Simulation summary

## MoPtO<sub>4</sub> [I-4]
r2SCAN+U results
shear modulus of elasticity: 20 GPa
Young modulus: 47 GPa

## RuRa<sub>2</sub>H<sub>6</sub> [Fm-3m]
r2SCAN+rVV10 results
shear modulus of elasticity: 20 GPa
Young modulus: 53 GPa

## Al<sub>3</sub>GaGe<sub>4</sub>As<sub>4</sub>O<sub>24</sub> [Cmm2]
r2SCAN+rVV10 results
shear modulus of elasticity: 153 GPa
Young modulus: 381 GPa

## InLiSi<sub>2</sub>N<sub>4</sub> [Pc]
r2SCAN results
shear modulus of elasticity: 104 GPa
Young modulus: 259 GPa

## SrPdC4 [P6/mmm]
r2SCAN results
shear modulus of elasticity: 56 GPa
Young modulus: 140 GPa

## Cu3AsSeS3 [Cm]
r2SCAN results
shear modulus of elasticity: 33 GPa
Young modulus: 87 GPa

## CrGd<sub>2</sub>O<sub>6</sub> [C2/c]
r2SCAN results
shear modulus of elasticity: 41 GPa
Young modulus: 107 GPa

## TaHf<sub>9</sub>TlO<sub>21</sub> [P-1]
r2SCAN results
shear modulus of elasticity: 72 GPa
Young modulus: 186 GPa

## VSn<sub>2</sub>La<sub>12</sub>KO<sub>24</sub> [R3]
r2SCAN results
shear modulus of elasticity: 33 GPa
Young modulus: 88 GPa

## ZnScAlO4 [P2/m]
r2SCAN results
shear modulus of elasticity: 77 GPa
Young modulus: 203 GPa

## Nb<sub>2</sub>TaN<sub>3</sub> [P6<sub>3</sub>/mmc]
r2SCAN results
shear modulus of elasticity: 230 GPa
Young modulus: 564 GPa

## Y<sub>2</sub>LiKGe<sub>2</sub>S<sub>6</sub> [P2<sub>1</sub>/m]
r2SCAN+rVV10 results
shear modulus of elasticity: 16 GPa
Young modulus: 42 GPa

## NaHfO(AsO4) [C2/c]
r2SCAN results
shear modulus of elasticity: 44 GPa
Young modulus: 111 GPa

## Hf<sub>4</sub>Si<sub>3</sub>As<sub>5</sub> [Pmm2]
r2SCAN results
shear modulus of elasticity: 80 GPa
Young modulus: 199 GPa

## TaFeLaCaO<sub>6</sub> [Pc]
r2SCAN+U results
shear modulus of elasticity: 60 GPa
Young modulus: 160 GPa

## SnGaCo [R-3m]
r2SCAN results
shear modulus of elasticity: 38 GPa
Young modulus: 103 GPa